Simulation summary

α-Al2O3(0001) (hydroxylated, bridging OH: 15.3 nm⁻²), band of the O-H stretch of weakly hydrogen-bonded OH bonded to two Al (the lower in wavenumber of 2 such; one mode per cell) at the reacting site before the step O-SiMe3* + ZnEt2 → O-ZnEt* + SiMe3Et (earlier: SiMe3(NMe2) binds at O-H and loses NMe2 as HNMe2), slab model with a cell area of 1.4 nm²
functional: r2SCAN+rVV10
remark: such values missed their lab check in r2SCAN+rVV10; rough for a hydrogen-bonded group
Morse estimate of the anharmonic vibrational wave number: 3663 1/cm

amorphous HfO2 with 6.7 OH per nm², band of the O-H stretch of weakly hydrogen-bonded OH bonded to two Hf (the lower in wavenumber of 2 such; one mode per cell) at the reacting site before the step O-HfCl3* + H2O → O-HfCl2(OH)* + HCl (earlier: HfCl4 binds at O-H and loses Cl as HCl), 1.2 nm² cell
functional: r2SCAN+rVV10
remark: such values missed their lab check in r2SCAN+rVV10; one small patch, and a learned potential made the glass; rough for a hydrogen-bonded group
Morse estimate of the anharmonic vibrational wave number: 3469 1/cm